Computed values

ZnHgS2 [P-4m2] by DFT-LDA (remark: doubtful: it includes the strain energy of another functional's geometry) -> excess enthalpy over a mechanical mixture of F-43m ZnS and F-43m HgS 18.76 meV per atom